Calculated properties

[PBEsol+DMFT at 600 K with a fixed double counting, paramagnetic] ThTcCo3 in P-6m2, double counting: fixed, kelvin: 600: DMFT-calculated electronic gap of the paramagnet = 0.0 eV, DMFT mass enhancement = 1.50, linear specific-heat coefficient γ (DMFT, per f.u.) = 25.3 mJ/(mol K²), largest screened local moment along one axis from paramagnetic DMFT = 0.40 μ_B, largest instantaneous local magnetic moment along one axis from DMFT = 1.72 μ_B
[PBEsol] orthorhombic V₂Pd₇Te₂ in Amm2: theoretical density = 9.82 g/cm³, energy relative to the most stable decomposition products = 66 meV atom⁻¹, DOS(EF) = 0.79 per eV per atom
[r²SCAN+U] orthorhombic HfV₂O₅ in Cmc2₁: E_f = -2.98 eV atom⁻¹
[r²SCAN+rVV10] (201) orthorhombic CsSrBi surface in Pnma: surface energy = 0.43 J m⁻²